DFT results

bare non-crystalline InGaZnO4, F atom (bonded to Ga of the surface; F-surface Ga 1.86 Å) of reacted NF3 (split into NO (with O from the slab, on O), F (on In and Zn) and 2 × F (on Ga)), coverage = 0.86/nm2 / r2SCAN ΔSCF on r2SCAN+rVV10 geometries (remark: not checked against measurements; one small patch, and a learned potential made the glass; other products may be lower) / F 1s binding energy shift relative to F bonded to N in gas-phase NF3 -4.63 eV / F 1s XPS shift due to initial-state effects, relative to N-bound F in NF3 vapor -2.78 eV / screening contribution to the F 1s binding energy shift with respect to F bound to N in gaseous NF3 -1.85 eV
β-Si3N4(0001) surface with 6.0 NH2 and 6.0 NH groups per nm², F atom (bonded to Si; one of 2 alike) of intact adsorbed SiF2, coverage = 0.67/nm2 / r2SCAN ΔSCF on r2SCAN+rVV10 geometries (remark: not checked against measurements; at best metastable, as a reacted form is lower) / F 1s binding energy shift relative to F bonded to Si in gas-phase SiF2 -3.93 eV / F 1s XPS shift due to initial-state effects, relative to Si-bound F in SiF2 vapor -2.65 eV / screening contribution to the F 1s binding energy shift with respect to F bound to Si in gaseous SiF2 -1.28 eV
bare Ir(111), F atom (in F4W; bonded to W; one of 4 alike) of the adsorbed product of the step WF5* → WF4* + F* (earlier: WF6 dissociates at its bond to F), coverage 0.98 per nm² / r2SCAN ΔSCF on r2SCAN+rVV10 geometries (remark: not checked against measurements; the product may have lower forms) / F 1s BE shift (after adding the work function of the surface without adsorbates, reference: F attached to W in WF6 vapor) -3.64 eV / initial-state component of the F 1s binding energy shift with respect to F bound to W in gaseous WF6, vacuum-referenced by adding the adsorbate-free surface's work function -1.06 eV / final-state contribution to the F 1s core-level shift relative to F bonded to W in gas-phase WF6, with the work function of the adsorbate-free surface added -2.58 eV
hydroxylated α-Al2O3 (0001) facet with bridge-bonded OH at a surface concentration of 15.3/nm², F atom (bonded to Mo; accepting an H bond from O; one of 5 alike) of intact adsorbed MoF6, coverage = 0.73/nm2 / HSE06 ΔSCF on r2SCAN+rVV10 geometries (remark: not checked against measurements; a bond of the surface opens; less sure, as electrons probably drifted into a level that the hole pulls down) / F 1s binding energy shift relative to F bonded to Mo in gas-phase MoF6 -4.28 eV
bare monoclinic-phase HfO2 (-111) substrate, F atom (bonded to C; one of 6 alike) of intact adsorbed octafluorocyclobutane, coverage = 0.76/nm2 / r2SCAN ΔSCF on r2SCAN+rVV10 geometries (remark: not checked against measurements) / F 1s binding energy shift relative to F bonded to C in gas-phase C4F8 -0.28 eV / F 1s XPS shift due to initial-state effects, relative to C-bound F in C4F8 vapor 0.51 eV / screening contribution to the F 1s binding energy shift with respect to F bound to C in gaseous C4F8 -0.79 eV
ruthenium (0001) bearing a complete H adlayer in the fcc positions, F atom (in HF, which has no bond to the surface; bonded to H) of reacted atomic F (turned into HF (with H from the slab, with no bond to the surface)), coverage = 0.99/nm2 / PBEsol ΔSCF on r2SCAN+rVV10 geometries (remark: not checked against measurements; other products may be lower; a charge-transfer final state, so the main line may lie higher) / F 1s BE shift (after adding the work function of the surface without adsorbates, reference: F attached to H in HF vapor) -4.48 eV
clean TiN(100) surface, F atom (bonded to Mo; 2.7 Å above the adsorbate-free surface's top heavy atom) of intact adsorbed MoF6, coverage = 0.86/nm2 / PBEsol ΔSCF on r2SCAN+rVV10 geometries (remark: not checked against measurements) / F 1s BE shift (after adding the work function of the surface without adsorbates, reference: F attached to Mo in MoF6 vapor) -6.73 eV
clean NiAl(110) surface, F atom (bonded to Si; one of 2 alike) of intact adsorbed SiF2, coverage = 1.08/nm2 / r2SCAN ΔSCF on r2SCAN+rVV10 geometries (remark: not checked against measurements) / F 1s BE shift (after adding the work function of the surface without adsorbates, reference: F attached to Si in SiF2 vapor) -2.89 eV / initial-state component of the F 1s binding energy shift with respect to F bound to Si in gaseous SiF2, vacuum-referenced by adding the adsorbate-free surface's work function -0.13 eV / final-state contribution to the F 1s core-level shift relative to F bonded to Si in gas-phase SiF2, with the work function of the adsorbate-free surface added -2.76 eV